Simulation summary

When gaseous TeOF3⁻ (singlet, anion of: trifluorooxotellurium) is calculated with ωB97X-D3(BJ), the maximum bond angle θ(F-Te-O) is 103 deg.